Ag2SnSSe2 (Cmc21) by r2SCAN → calculated smallest direct gap 0.324 eV
Ba2SrPbS4 (P2/m), on the lattice of Ba2SrPbSe4 by vdW-DF3-opt1 → calculated smallest direct gap 2.382 eV